Task: estimate the r²SCAN result for C1 Si4 Sn3 in Cm, No. 8.
Answer: density of states within about 0.4 eV of the Fermi level 0.129 states/eV per atom

Task: estimate the r²SCAN result for a neutral Ru vacancy (next to 8 Al, 2 Co and 4 Ru) in Al4 Co2 Nb1 Ru3 in P4mm, No. 99 (40 atoms per supercell).
Answer: density of states within about 0.4 eV of the Fermi level 0.517 states/eV per atom

Task: estimate the r²SCAN result for Cu on the Co site (site 4 of 7) in Co7 Ni1 Pd2 in P3m1, No. 156 (14.3% Cu doping).
Answer: density of states within about 0.4 eV of the Fermi level 0.774 states/eV per atom, spin polarisation near the Fermi level -65.02 %, net spin moment of the cell 12.44 μB and largest spin moment on one atom 2.127 μB

Task: estimate the r2SCAN+SOC result for Ge on the Si site in Ca2 Pd3 Si1 in R-3m, No. 166 (12.5% Ge doping).
Answer: density of states within about 0.4 eV of the Fermi level 0.340 states/eV per atom

Q: What does HSE give for a neutral Ga vacancy in Al3 Ga2 Zn2 in P-1, No. 2 (28 atoms per supercell)?
A: The density of states within about 0.4 eV of the Fermi level is 0.327 states/eV per atom.

Task: estimate the r²SCAN result for Cu1 F5 Pd1 Rb1 in Imma, No. 74.
Answer: density of states within about 0.4 eV of the Fermi level 0.173 states/eV per atom, spin polarisation near the Fermi level -74.84 % and largest spin moment on one atom 0.740 μB

Q: What does DFT-LDA give for Pb on the Ag site in Ag2 Ba4 Ga1 in R-3m, No. 166 (substitution level 1/8)?
A: The density of states within about 0.4 eV of the Fermi level is 0.755 states/eV per atom.

Task: estimate the HSE result for Zn on the As site (9-fold site) in As4 Ca1 Rh6 in P-6m2, No. 187 (substitution level 1/12).
Answer: density of states within about 0.4 eV of the Fermi level 0.351 states/eV per atom

Q: What does r2SCAN+D3(BJ)+SOC give for Sc3Au3ZnSn2 in Amm2?
A: The density of states within about 0.4 eV of the Fermi level is 0.384 states/eV per atom.

Task: estimate the HSE result for Au on the Ni site in Ni1 Ru3 in P-6m2, No. 187 (substitution level 1/9).
Answer: density of states within about 0.4 eV of the Fermi level 0.663 states/eV per atom

Task: estimate the r²SCAN result for a neutral Zr vacancy (13-fold site) in Ag1 Pd1 Zr4 in P4/mmm, No. 123 (24 atoms per supercell).
Answer: density of states within about 0.4 eV of the Fermi level 0.743 states/eV per atom

Task: estimate the BEEF-vdW result for Cr2 Fe1 N1 Rh1 in P4/mmm, No. 123.
Answer: density of states within about 0.4 eV of the Fermi level 1.336 states/eV per atom and largest spin moment on one atom 0.001 μB

Q: What does GGA-PBEsol give for Cd on the Si site in Si3 Y5 in P6_3/mcm, No. 193 (8.33% Cd doping)?
A: The density of states within about 0.4 eV of the Fermi level is 0.759 states/eV per atom.

Q: What does vdW-DF2 give for Sn on the Al site in Al4 Ni3 Pt1 in I4/mmm, No. 139 (substitution level 1/16)?
A: The density of states within about 0.4 eV of the Fermi level is 0.409 states/eV per atom.

Q: What does GGA-PBEsol give for Ag substituting for Zn (site 1 of 3) in Ca2Zn3Al in Cm (8.33% Ag)?
A: The density of states within about 0.4 eV of the Fermi level is 0.497 states/eV per atom.

Task: estimate the GGA-PBEsol result for Ir1 Ni7 in Fm-3m, No. 225.
Answer: density of states within about 0.4 eV of the Fermi level 1.567 states/eV per atom, spin polarisation near the Fermi level -43.10 % and largest spin moment on one atom 0.823 μB